orthorhombic La2RuCu [Amm2]; r²SCAN; ħω_p 3.83 eV; RMS Fermi velocity 4.49 ×10⁵ m/s; λ × ρ_0 15.5 ×10⁻¹⁶ Ω m²; minimum plasma frequency 3.36 eV; largest principal plasma frequency 4.19 eV; resistivity–mean free path product along the best axis 13.1 ×10⁻¹⁶ Ω m²